Computed values

formula	space group	system	theory	remark	result
inverse trirutile WCr$_2$O$_6$	-	neutral antisite W on the Cr sublattice (W$_{Cr}$), supercell of 36 atoms	DFT-r2SCAN	not the ground state	average outward relaxation of the first-neighbor shell around the defect -0.017 Å; maximum host-atom displacement 0.133 Å
AgSc$_3$Mg$_2$	P4/mmm	-	DFT-PBEsol	-	average DOS within approximately ±0.4 eV of the Fermi level 1.078 states/eV per atom; G$_{Hill}$ 28.77 GPa; VRH Young's modulus 74.40 GPa; elastic stiffness constant C$_{11}$ 82.42 GPa; elastic stiffness constant C$_{12}$ 54.37 GPa; elastic stiffness constant C$_{13}$ 50.91 GPa
Ti6RuFe	I4/mmm	-	DFT-r2SCAN	-	volume 15.4 Å3/atom
SnTa$_2$O$_6$	C2/c	-	RS-DDH	-	computed largest gap near E$_F$ 3.296 eV; computed occupied-unoccupied gap 3.296 eV
Hf2VSe6	R-3	-	r2SCAN+D3(BJ)	-	E$_{form}$ -1.27 eV per atom
Pd$_2$Co$_3$Fe	P3m1	(11$\bar{2}$0) slab, 6.5 Å thick layer	DFT-HSE06	-	computed energy gap 0.00 eV
ordered Zr$_{0.2}$Ti$_{0.8}$Se$_2$	P$\bar{3}$m1	neutral Se vacancy (V$_{Se}$) (site 3 of 5), supercell of 45 atoms	r2SCAN+D3(BJ)	-	average DOS within approximately ±0.4 eV of the Fermi level 0.395 states/eV per atom
Au2CuSn3	P312	neutral Cu vacancy, 36-atom cell, from the pure elements	r2SCAN+SOC	doubtful: it includes the strain energy of another functional's geometry	defect formation enthalpy ΔH$_f$ 0.22 eV
NbSiSb	P4/nmm	(100) slab, 3.6 Å thick layer	AM05	-	work function 4.16 eV
HfPbK$_2$Se$_4$	P2/m	neutral antisite K on the Pb sublattice (K$_{Pb}$), supercell of 32 atoms	DFT-PBEsol	doubtful	cell spin magnetic moment 0.250 μ_B; largest on-site spin moment 0.019 μ_B
CuRh$_6$Mg$_5$	Immm	-	PET-MAD-S 1.6 (machine-learned potential)	-	G$_{Hill}$ 68.82 GPa; VRH Young's modulus 175.2 GPa; VRH Poisson's ratio 0.273; polycrystalline longitudinal elastic wave velocity v$_l$ 5.332 km/s; polycrystalline transverse sound velocity 2.980 km/s; elastic-constant Debye temperature T$_D$ 406.6 K
CuRhTi	I4mm	neutral O interstitial (O$_{i}$), supercell of 27 atoms	HISS	-	average DOS within approximately ±0.4 eV of the Fermi level 0.302 states/eV per atom
Cu$_2$RuHf$_3$	P4/mmm	(110) slab, 9.1 Å thick layer	DFT-r2SCAN	-	average DOS within approximately ±0.2 eV of the Fermi level 0.731 states/eV per atom
La$_2$GeI$_2$	R$\bar{3}$m	P-on-Ge substitution (P$_{Ge}$), on 1 of 7 sublattice sites	r2SCAN+D3(BJ)-ATM	doubtful	cell spin magnetic moment 0.458 μ_B; largest on-site spin moment 0.014 μ_B
InGa2BNP3	P1	-	DFT-PBEsol	-	effective mass of electrons 0.25 m0
SnGe6	P-1	neutral Sn vacancy, 28-atom cell	DFT-PBEsol	-	average outward relaxation of the first-neighbor shell around the defect -0.575 Å; maximum host-atom displacement 1.038 Å
FeCu$_2$GeSe$_4$	Fmm2	Ni-on-Cu substitution (Ni$_{Cu}$), on 1 of 8 sublattice sites	DFT-PBEsol	-	unit-cell edge length a 7.785 Å; b lattice parameter 7.801 Å; unit-cell parameter c 10.97 Å; average of the 4 shortest interatomic distances from the doping site 2.292 Å; per-atom volume change ΔV/V$_0$ -0.725 %
Cu$_2$UGe$_2$	I4/mmm	(100) slab, 4.0 Å thick layer	BEEF-vdW	-	average DOS within approximately ±0.2 eV of the Fermi level 1.179 states/eV per atom; DOS spin polarization near E$_F$ 68.13 %; largest on-site spin moment 2.559 μ_B
Pb$_3$Sn$_3$O$_8$	Pm	-	DFT-PBEsol	-	E$_{form}$ -1.11 eV per atom
tetragonal silver indium disulfide	-	Y-on-Ag substitution (Y$_{Ag}$), on 1 of 8 sublattice sites	DFT-r2SCAN	-	unit-cell edge length a 5.942 Å; unit-cell parameter c 11.55 Å; average of the 4 shortest interatomic distances from the doping site 2.625 Å; per-atom volume change ΔV/V$_0$ 3.536 %
Ta3Nb4Rh	P4/mmm	(110) surface, 6.9 Å film	HISS	-	average DOS within approximately ±0.2 eV of the Fermi level 1.023 states/eV per atom
Pt$_2$YLa	Amm2	(010) slab, 11.5 Å thick layer	DFT-r2SCAN	-	mean nearest-neighbor separation 2.884 Å; z$_{max}$ − z$_{min}$ of the slab's atomic positions 9.713 Å; separation of the closest pair of atoms 2.788 Å
Li$_2$NaKS$_2$	P4mm	neutral antisite K on the Na sublattice (K$_{Na}$), supercell of 24 atoms	DFT-r2SCAN	-	average outward relaxation of the first-neighbor shell around the defect 0.022 Å; maximum host-atom displacement 0.084 Å
YNi2SiP	I4mm	-	vdW-DF-cx	-	elastic stiffness constant C$_{33}$ 262.2 GPa; elastic stiffness constant C$_{44}$ 107.0 GPa; VRH Poisson's ratio 0.264; polycrystalline longitudinal elastic wave velocity v$_l$ 6.643 km/s; polycrystalline transverse sound velocity 3.760 km/s; elastic-constant Debye temperature T$_D$ 512.9 K
Ag2TeSeS	Cm, monoclinic	-	PET-OMat-S (machine-learned potential)	-	E$_{form}$ -0.01 eV per atom
Ge$_6$C	R3m	neutral Ge vacancy (V$_{Ge}$) (site 8 of 12), supercell of 42 atoms	TM	-	average DOS within approximately ±0.4 eV of the Fermi level 0.187 states/eV per atom
chalcopyrite magnesium germanium diphosphide	-	Rh-on-Mg substitution (Rh$_{Mg}$), with 12.5% rhodium	DFT-r2SCAN	-	unit-cell edge length a 5.742 Å; unit-cell parameter c 10.46 Å; average of the 4 shortest interatomic distances from the doping site 2.305 Å; per-atom volume change ΔV/V$_0$ -1.919 %
V$_2$Nb$_2$C$_3$	C2/m	(001) slab, 14.9 Å thick layer	vdW-DF2	-	average DOS within approximately ±0.2 eV of the Fermi level 0.598 states/eV per atom
LuKO$_2$	P6$_3$/mmc	-	DFT-HSE06	-	computed largest gap near E$_F$ 5.536 eV; computed occupied-unoccupied gap 5.536 eV
Zn$_3$CdMgTe$_5$	Cm	-	r2SCAN+rVV10+SOC	-	effective mass of electrons 0.12 m0
Au$_3$Lu	Pmmn	-	BEEF-vdW	-	average DOS within approximately ±0.2 eV of the Fermi level 0.335 states/eV per atom
SnGaIrCa	Cmc2$_1$	-	DFT-PBEsol	-	bulk elastic modulus 80 GPa